DFT results

ZrWC2 (space group P-6m2), (11-20) surface, 6.2 Å film by GGA-PBEsol -> density of states within about 0.2 eV of the Fermi level 0.571 states/eV per atom
Rh, slab model of the (111) surface, around 11 angstroms thick, outermost rhodium swapped out for platinum by GGA-PBE -> density of states within about 0.2 eV of the Fermi level 1.316 states/eV per atom
rock-salt ZrN (110) surface, film thickness 8.0 Å by GGA-PBEsol -> density of states within about 0.2 eV of the Fermi level 0.516 states/eV per atom
YP (001) surface (space group Fm-3m), film thickness 14.0 Å by GGA-PBEsol -> density of states within about 0.2 eV of the Fermi level 0.103 states/eV per atom